Simulation summary

Within OFR2, Ta2Si (ditantalum silicide) (#140) (+1.2% biaxial strain in the (110) plane) is found to have a density of states within about 0.2 eV of the Fermi level of 0.550 states/eV per atom, an energy relative to the unstrained cell of 5.845 meV/atom and a mean in-plane stress, positive in tension of 4.851 GPa.
NiRu2W (#123) (+2% uniaxial strain along [001]) was studied in r2SCAN meta-GGA, where its density of states within about 0.2 eV of the Fermi level equals 0.543 states/eV per atom, its mean Fermi velocity equals 4.881 10⁵ m/s, its energy relative to the unstrained cell equals 3.950 meV/atom and its uniaxial stress, positive in tension equals 4.930 GPa.
Within r2SCAN meta-GGA, AlCo2Ti2 (#71) is found to have a density of states within about 0.2 eV of the Fermi level of 0.594 states/eV per atom.
Within DFT (PBEsol), Al5Mo (#189) is found to have a density of states within about 0.2 eV of the Fermi level of 0.586 states/eV per atom, a shear modulus (Hill average) of 52.16 GPa, a Young's modulus (Hill average) of 136.7 GPa, an elastic constant C11 of 212.1 GPa, an elastic constant C12 of 82.64 GPa and an elastic constant C13 of 79.62 GPa.
Co2RuV (#123) was studied in DFT-LDA, where its density of states within about 0.2 eV of the Fermi level equals 0.959 states/eV per atom and its mean Fermi velocity equals 3.425 10⁵ m/s.
Within DFT-LDA, Al3Cu (#59) is found to have a density of states within about 0.2 eV of the Fermi level of 0.300 states/eV per atom.
CuPdRb2F6 (#225) (on the lattice of Rb2PdAgF6) was studied in r²SCAN+rVV10 (remark: doubtful: the cells may be in different spin or electronic states, so their differences needn't come from the stated change), where its density of states within about 0.2 eV of the Fermi level equals 0.287 states/eV per atom.
ZrTi4N4 (#87) (-4.5% biaxial strain in the (001) plane) was studied in r²SCAN+SOC (remark: doubtful: the average over energy may be far from the value at the Fermi level itself, and can even change the other way), where its density of states within about 0.2 eV of the Fermi level equals 0.421 states/eV per atom.
NiScSi (#189) (on the lattice of ScNiAl) was studied in DFT-LDA, where its density of states within about 0.2 eV of the Fermi level equals 0.395 states/eV per atom.
MgAg2Al2 (C2/m) (at 4.5 GPa) was studied in DFT-LDA, where its density of states within about 0.2 eV of the Fermi level equals 0.240 states/eV per atom.
AlZnAuTi (#47) (on the lattice of TiAuZnGa) was studied in SG4, where its density of states within about 0.2 eV of the Fermi level equals 0.539 states/eV per atom and its mean Fermi velocity equals 4.525 10⁵ m/s.
Al2Rh3Y (#191) (on the lattice of YCu3Al2) was studied in r²SCAN+SOC, where its density of states within about 0.2 eV of the Fermi level equals 0.600 states/eV per atom.